Calculated properties

| Crystal | Symmetry | Theory | Highest Γ-point phonon frequency of the simulation cell [cm-1] |
|---|---|---|---|
| CsKLi2Cl4 | Cmmm | HISS+SOC | 217.9 |